DFT results

[DFT-PBEsol] phenacite-type Ge3N4, Te substitutional on Ge, site fraction 1/12: substitution energy = 4.6 eV
[DFT (LDA)] tetragonal BaAu2GaGe(100) surface (space group P4/nmm), thickness t = 6.9 Å (remark: doubtful: it includes the strain energy of another functional's geometry): surface energy = 1.0 J/m2
[DFT-PBEsol] InGa2AlAs4 (space group Amm2), neutral Ga-on-As antisite (next to 2 Ga and 2 In), 64-atom cell, from the pure elements: formation energy = 1.8 eV
[DFT-HSE06] ZnAl2O4 spinel (space group Fd-3m), Se substitutional on Zn, site fraction 1/4: calculated widest gap near the Fermi level = 3.326 eV, calculated gap between filled and empty levels = 3.326 eV
[DFT-HSE06] KNa2VSe4 (space group I-42m), (100) surface, 3.7 Å film: calculated band gap = 2.3 eV
[DFT-PBEsol] Fe3C (space group P6322), neutral C vacancy, 24-atom cell, C-rich: formation energy = 0.7 eV
[DFT-r2SCAN] hexagonal Ti3Sn(0001) surface, thickness t = 7.0 Å: calculated band gap = 0.0 eV
[r2SCAN+SOC] BaPd2Au (space group R-3m): volume = 25 Å³/atom
[DFT-r2SCAN] tetragonal PoGa2Se4(100) surface (space group I4/m), thickness t = 3.8 Å: work function = 6.2 eV
[DFT-r2SCAN] tetragonal SrAuCuSi2 (space group I-4m2), Ni substitutional on Cu, site fraction 1/5: lattice constant a = 4.281 Å, lattice constant c = 10.08 Å, mean distance from the doped site to its 4 nearest neighbours = 2.416 Å, change in volume per atom = -0.474 %
[r2SCAN+D3(BJ)] triclinic Ti2Sn3S4Se6 (space group P1): calculated widest gap near the Fermi level = 0.503 eV, calculated gap between filled and empty levels = 0.503 eV
[r2SCAN-L] cubic Ti6AlSnC2 (space group Fm-3m): volume = 15 Å³/atom
[PET-OMAD-S (machine-learned potential)] orthorhombic Al3BP3As (space group Pmm2): shear modulus (Hill average) = 48.97 GPa, Young's modulus (Hill average) = 124.7 GPa, Poisson's ratio (Hill average) = 0.273, Vickers hardness (empirical estimate) = 7.395 GPa, longitudinal speed of sound in a polycrystal = 7.351 km/s, transverse speed of sound in a polycrystal = 4.109 km/s
[DFT-HSE06] tetragonal RbAgC2(110) surface (space group P4/mmm), thickness t = 9.5 Å: surface energy = 0.1 J/m2
[DFT-r2SCAN] tetragonal K4RhO5 (space group I4), neutral vacant O site (site 1 of 2), 30-atom supercell: net spin moment of the cell = 9 μB, largest spin moment on one atom = 1.493 μB
[OFR2] Sn4S7Te (space group Pm): density of states within about 0.4 eV of the Fermi level = 0.098 states/eV per atom
[SOGGA11-X] orthorhombic Sr2SnP2 (space group Cmc2_1): calculated band gap = 2.5 eV
[optB88-vdW] triclinic HfZr2Pd4As4 (space group P1), neutral vacant Zr site (5-fold site), 33-atom supercell: density of states within about 0.4 eV of the Fermi level = 0.420 states/eV per atom
[DFT-r2SCAN] tetragonal Mg3WRh4(100) surface (space group I4/mmm), thickness t = 4.3 Å: mean distance to the nearest neighbour = 2.557 Å, distance between the film's outermost nuclei = 3.564 Å, shortest distance between two atoms = 2.378 Å
[PET-OMat-S (machine-learned potential)] orthorhombic Ca2Ir2Ni (space group Immm): shear modulus (Hill average) = 39.41 GPa, Young's modulus (Hill average) = 104.1 GPa, Poisson's ratio (Hill average) = 0.321, longitudinal speed of sound in a polycrystal = 4.165 km/s, transverse speed of sound in a polycrystal = 2.140 km/s, elastic Debye temperature = 262.0 K
[PET-OMat-S (machine-learned potential)] Ca3Mg4 (space group P63/m), (0001) surface, 10.9 Å film: surface energy = 0.5 J/m2
[DFT (LDA)] orthorhombic ordered CdSe0.5Te0.5(100) surface (space group Pmn2_1), thickness t = 8.9 Å: ionization energy = 5.7 eV
[DFT-PBEsol] trigonal Sn4PtS10 (space group P-3m1): calculated widest gap near the Fermi level = 0.713 eV, calculated gap between filled and empty levels = 0.713 eV
[DFT-PBEsol] cubic SrCaY4O8 (space group F-43m): bulk modulus = 119 GPa